Simulation summary

Crystal, Symmetry, Functional, Largest sphere-integrated spin magnetic moment [Bohr magnetons]
CaFeN3, Pmma, r²SCAN, 2.35